Computed values

trigonal Mo₃LiS₆ (space group P3̄m1), at a pressure of 1.5 GPa by r2SCAN -> density of states within about 0.2 eV of the Fermi energy 0.521 states/eV per atom
W2SSe3 (space group P3m1) by HSE06 -> computed band gap 1.3 eV
tetragonal Ti₂ZrSr₃O₉ (space group P4/mmm), biaxially strained by -1% in the (110) plane by PBEsol -> average electron effective mass 0.61 mₑ
thiospinel Ni₂CoS₄, at a pressure of 4 GPa by r2SCAN -> cell volume per atom 14 Å³/atom
Ta2VO6 (space group P42/mnm), spins ferromagnetic by BLYP -> magnetization M 0.3 μB/atom
tetragonal Al₂YLaO₆ (space group P4/mmm), biaxially strained by -1.5% in the (001) plane by PBE -> εzz (z normal to the (001) plane) 1.065 %
orthorhombic Ni₅Co₅HfCa (space group Cmm2), -3.6% strain along [010], no Poisson relaxation by LDA -> mean NN distance 2.340 Å, minimum distance from Hf to its nearest neighbors 2.514 Å, first-shell Hf bond distance (max.) 3.001 Å
RuIrCl₆, 2D sheet, uniaxial ε = +2% along the shortest lattice translation by r2SCAN -> magnetization M 0.1 μB/atom
cubic InHf₃N₄ (space group Pm3̄m) by PBE -> K0 225 GPa
tetragonal YSbO₄ (space group I4₁/amd) by PBEsol -> shear modulus (VRH average) 45.17 GPa, isotropic Young's modulus in the Voigt–Reuss–Hill (VRH) scheme 121.5 GPa, elastic modulus C11 216.0 GPa, elastic modulus C12 57.09 GPa, elastic modulus C13 92.44 GPa
monoclinic PtZrAs₂Cl₂ (space group P2/m) by MACE-MPA-0 (machine-learned potential) -> cell volume per atom 23 Å³/atom
orthorhombic ZrTiO₄ (zirconium titanate) (space group Cmmm), biaxially strained by -0.8% in the (100) plane by LDA -> cell volume per atom 11 Å³/atom